First-principles data

Compound  Symmetry  Functional  Result
AgCoLa2C  P4/mmm  DFT-r2SCAN  number of electrons in occupied 5d states per La atom 2.2; band center ε_5d − E_F of occupied La states -2.14 eV; number of electrons in occupied 4f states per La atom 0.2; band center ε_4f − E_F of occupied La states -1.94 eV; number of electrons in occupied 3d states per Co atom 7.7; band center ε_3d − E_F of occupied Co states -2.23 eV
Ag4MgCa  C2/m  DFT-r2SCAN  abs(C_Q) for Mg 1.67 MHz; highest nuclear quadrupole resonance frequency of magnesium 0.444 MHz
NaMg3(HAsO4)2(AsO4)  C2/c  r²SCAN + spin-orbit coupling  SOC-corrected r2SCAN band gap 4.49 eV
LiZr3Ir4  I4/mmm  DFT-r2SCAN  bare Drude plasma energy 5.08 eV; lowest principal unscreened plasma frequency 3.62 eV; lowest bulk plasmon energy 13.92 eV; plasmonic figure of merit −ε′/ε″ at 633 nm 0.05; absorptance averaged over the solar spectrum in the opaque limit 41 %; VLT (10 nm film) 24 %
Pt9RuMn2  P4/mmm  DFT-r2SCAN  mean atomic volume 15 Å3/atom
SnFeAc2O6  P2_1/c  r²SCAN+U  m_e* along b 0.36 m0; m_e* at 14° from [10−1] 0.40 m0; m_e* at 20° from [101] 0.43 m0
Pr4K2O2Cl9  P2_1/m  r²SCAN+rVV10  m_e* along b 1.9 m0; m_e* at 11° from [10−1] 6.5 m0; m_e* at 18° from [101] 14 m0
SnAg2Pd6  C2/m  DFT-r2SCAN  avg. Bader charge (Pd) -0.18 e; avg. Bader charge (Ag) 0.11 e; avg. Bader charge (Sn) 0.88 e